{"compound": "Sc-Co-Ru compound Sc2Co3Ru", "space_group": "P6_3/mmc", "method": "r²SCAN", "reflectance (450 nm) [%]": 55, "reflectance (550 nm) [%]": 58, "reflectance (633 nm) [%]": 60, "reflectance (650 nm) [%]": 60}
{"compound": "MnIn2Zr2Se6 (manganese indium zirconium selenide)", "space_group": "C2/m", "method": "r2SCAN+rVV10", "formation energy [eV per atom]": -1.10}